Simulation summary

crystal, space group, case, functional, result
monoclinic SrIrZnO5, C2/c, "neutral O vacancy (site 1 of 3), supercell of 32 atoms", LDA, N(E) within ~0.4 eV of E_F 0.593 states/eV per atom; net magnetic moment of the simulation cell (spin only) 0.005 μB; highest spin magnetic moment among all atomic sites 0.001 μB
monoclinic Ti8C3N2, C2/m, -, HSE06, N(E) within ~0.4 eV of E_F 0.349 states/eV per atom
trigonal Ba3Sc2TaO9, P-3m1, "neutral Sc antisite on the Ba site (site 1 of 2), supercell of 30 atoms", HSEsol, N(E) within ~0.4 eV of E_F 0.334 states/eV per atom
tetragonal BaPd2P4, I4/mmm, "S-on-P substitution, 1 out of 16", BLYP, N(E) within ~0.4 eV of E_F 0.272 states/eV per atom
orthorhombic Y2Al3, Cmcm, -, PBEsol, N(E) within ~0.4 eV of E_F 0.657 states/eV per atom
monoclinic Hf2Pt2Se3Te5, Cm, -, LDA, N(E) within ~0.4 eV of E_F 0.250 states/eV per atom
rhombohedral Al4HfZr2C6, R3m, -, mBEEF, N(E) within ~0.4 eV of E_F 0.131 states/eV per atom
hexagonal HfTa3C2, P63/mmc, "neutral Ta vacancy (6-fold site), supercell of 48 atoms", optPBE-vdW, N(E) within ~0.4 eV of E_F 0.632 states/eV per atom